hydroxylated (1̄11) surface of monoclinic HfO₂ with 2.3 terminal and 2.3 bridging OH groups per nm², surface Hf atom (bonded to 6 O, and to C of the adsorbate; 1.5 Å below the adsorbate-free surface's top heavy atom) beside intact adsorbed InMe3, θ = 0.76 nm⁻²; r²SCAN ΔSCF on r²SCAN+rVV10 geometries (remark: its lab check passed, but had no case like this; less sure for a transition metal in a compound); XPS chemical shift of Hf 4f7/2 from the substrate component -0.04 eV; initial-state contribution to the Hf 4f7/2 core-level shift relative to the substrate peak -0.03 eV; screening component of the substrate-referenced hafnium 4f7/2 binding-energy shift -0.01 eV